DFT results

Crystal	Space group	Case	Theory	Cell volume per atom [Å^3/atom]
La2FeAlO6	R-3	+1.5% biaxial strain in the (0001) plane	DFT-PBEsol	11.1
LaYAl2O6	I-42m	+1.6% uniaxial strain along [100]	SevenNet-0 (machine-learned potential)	10.8